Computed values

ordered Mg0.5Zn0.5O (space group Pmc21), Ta_i, an ordered alloy by HSE (remark: a lower state may be missing; spin-orbit coupling matters here, and is left out; less sure for a partly filled d or f shell; an unsure finite-size correction; the host's gap may be too narrow; this method missed its lab check) -> (+5/+3) thermodynamic transition level above the valence band edge 2.13 eV, (+5/+3) thermodynamic transition level below the conduction band edge 1.74 eV
the gas-phase dissociation YEt2(NH2)⁺ (rearranged) → YEt2⁺ + NH2 by ωB97M-V//ωB97X-D3(BJ) (remark: not checked against measurements) -> dissociation energy D_0 2.39 eV